Calculated properties

crystal, case, theory, remark, conduction band minimum below the vacuum level [eV]
S2Sn, "2D slab, 2L, parallel orientation, S eclipsing S", HSE06, -, 5.03
WSeTe, "sheet, two layers, parallel, Te over a hollow", rev-vdW-DF2, doubtful, 4.58